Crystal, Symmetry, Theory, Mean interatomic distance between antimony and its 9 nearest neighbouring atoms [Å]
Mg2Ag2BiSb, Imma, r2SCAN, 3.034